the reaction TiCp(NH)Cl* → TiCp(NH)* + Cl* on N/Ti-terminated TiN(100) was studied in rev-vdW-DF2, where its TS Ti···Cl distance (bond cleavage) equals 3.43 angstrom, its TS imaginary mode frequency with a frozen slab (absolute value) equals 64 1/cm, its q_ads(TS), net Bader charge equals -0.65 e and its zero-point energy correction to the forward activation energy equals -0.03 eV.
Within rev-vdW-DF2, the surface reaction TiCpCl3(ads) + AlI2(ads) → TiCpCl2(ads) + AlClI2(ads) on Al-terminated γ-TiAl(110) (remark: the saddle is only one stage's, and another may be higher; DFT didn't follow the whole path; further bonds break past the saddle) is found to have a TS Ti···Cl distance (bond cleavage) of 4.08 angstrom, a TS Cl···Al distance (bond formation) of 2.18 angstrom, a TS imaginary mode frequency with a frozen slab (absolute value) of 18 1/cm, a q_ads(TS), net Bader charge of -1.68 e and a zero-point energy correction to the forward activation energy of -0.01 eV.
Within rev-vdW-DF2, the reaction TiCl4* + SiI3* → TiCl3* + SiClI3* on Si-terminated C49-TiSi2(021) (axes a < c < b) (remark: close to its periodic image, so may depend on the cell's size; DFT didn't follow the whole path) is found to have a TS Ti···Cl distance (bond cleavage) of 2.29 angstrom, a TS Cl···Si distance (bond formation) of 3.37 angstrom, a TS imaginary mode frequency with a frozen slab (absolute value) of 39 1/cm, a q_ads(TS), net Bader charge of -0.60 e and a zero-point energy correction to the forward activation energy of 0.00 eV.